First-principles data

[r2SCAN meta-GGA] intermetallic V6MoTc2 (C2/m, no. 12): net magnetic moment μ = 0.00 μ_B/atom
[r2SCAN meta-GGA] TiVGaGeC (Pnma, no. 62): net magnetic moment μ = 0.00 μ_B/atom
[r2SCAN+rVV10] ThTeSe (Pnma, no. 62): net magnetic moment μ = 0.00 μ_B/atom
[r2SCAN meta-GGA] Nb5Sb4 (I4/m): net magnetic moment μ = 0.00 μ_B/atom
[r2SCAN+rVV10] SiAs2Te4 (R-3m, no. 166): net magnetic moment μ = 0.00 μ_B/atom
[r2SCAN meta-GGA] La3Bi5Sc7IrO24 (P1, no. 1): net magnetic moment μ = 0.00 μ_B/atom
[HSEsol] BaPb26Se27 (barium lead selenide) (Fm-3m, no. 225): net magnetic moment μ = 0.00 μ_B/atom
[r2SCAN meta-GGA] SrIr2P2 (strontium iridium phosphide) (P3221, no. 154): net magnetic moment μ = 0.00 μ_B/atom
[r2SCAN+U] ZnV2TeO8 (P21/c, no. 14): net magnetic moment μ = 0.00 μ_B/atom
[r2SCAN+rVV10] Pb2Bi2Cu2O4TeSe (P4mm): net magnetic moment μ = 0.00 μ_B/atom
[r2SCAN meta-GGA] Lu15RuW8O48 (lutetium ruthenium tungsten oxide) (P2, no. 3) (remark: the magnetic order is undecided): net magnetic moment μ = 0.07 μ_B/atom
[r2SCAN+U] Y2Ni2O7 (Fd-3m): net magnetic moment μ = 0.00 μ_B/atom